[HSE06+D3(BJ)] Hf2Sn3S10 in P-3m1, neutral S vacancy (site 4 of 5), 45-atom cell: computed maximum gap around the Fermi energy = 1.349 eV, computed energy of the lowest unoccupied state relative to the highest occupied state = 1.349 eV